Computed values

According to DFT-r2SCAN, orthorhombic Np1 Os1 Si1 (Pnma) has a D_calc of 14.13 g/cm^3, an energy above the convex hull of competing phases of -48 meV per atom, an energy of cohesion of 6.35 eV per atom and a density of states at the Fermi level of 0.64 per eV per atom.
At the DFT-PBE level, orthorhombic Ba2 Hg1 Sb2 (Ibam) shows a formation enthalpy of -0.8 eV per atom.
At the r2SCAN+D4 with independent particles and HSE06's gap, where absorption reaches 1 per μm level, monoclinic Br3 Lu3 S2 Te1 (P21/m) (gap: HSE06, wavelength: 589, thickness: 500) (remark: by direct transitions alone, 0.52 eV above the indirect gap) shows a photon energy at α = 1 × 10⁴ cm⁻¹ of 2.75 eV.
According to DFT-HSE06, monoclinic Au1 Br4 Co1 Se2 (Cc) has a calculated minimum vertical gap between the valence and conduction bands of 1.69 eV.